We ran HSE06 on r2SCAN geometries on an O atom (bonded to 1 In, 1 Ga and 1 Zn; to 1 In, 1 Ga and 2 Zn without the defect; 2.24 Å from the defect) at interstitial H (charge +1; as a hydroxyl; nearest metals Zn at 2.4 Å, In at 2.6 Å, In at 2.7 Å, Ga at 2.9 Å and In at 3.4 Å) in amorphous InGaZnO4 of low density (5.53 g/cm³) (remark: such values missed their lab check; a learned potential made the glass; includes a lasting rearrangement of the glass) and found that its quadrupole coupling C_Q of ¹⁷O is -4.46 MHz.

We ran HSE06 on r2SCAN geometries on an O atom (bonded to 2 In and 1 Ga; 2.81 Å from the defect) at interstitial H (charge +1; as a hydroxyl; nearest metals Zn at 2.5 Å, In at 2.5 Å, In at 2.6 Å, Ga at 2.7 Å and In at 3.1 Å) in amorphous InGaZnO_x (In/Ga/Zn molar ratio 2/1/1) (remark: such values missed their lab check; a learned potential made the glass) and found that its quadrupole coupling C_Q of ¹⁷O is 6.01 MHz.

We ran r2SCAN with semicore states on an O atom (bonded to 4 In at 2.08 to 2.41 Å) in amorphous In2O3 (defect-free, quenched sample 4) (remark: such values missed their lab check; a learned potential made the glass) and found that its quadrupole coupling C_Q of ¹⁷O is -2.98 MHz.